First-principles data

non-crystalline InGaZnO₄ formed by cooling at 270 kelvin per picosecond, O atom (bonded to 2 In and 2 Zn at 1.92 to 2.21 Å), quenched sample no. 3, free of defects by r2SCAN (remark: such values missed their lab check; a learned potential made the glass) → quadrupole coupling C_Q of ¹⁷O 3.66 MHz, field-gradient asymmetry η 0.66